Ca4BiSbO (I4/mmm), random solid solution | hybrid DFT (HSE06) | calculated band gap: 1.5 eV
BaWO4 (P21/c), C on O's site, site 4e at 0.22 0.73 0.55 | r2SCAN with HSE06 band edges (remark: further charges may be stable) | transition level above valence band (+4/+2): 2.50 eV | transition level below conduction band (+4/+2): 2.63 eV | transition level above valence band (+2/+1): 2.58 eV | transition level below conduction band (+2/+1): 2.56 eV | transition level above valence band (+1/0): 3.20 eV | transition level below conduction band (+1/0): 1.93 eV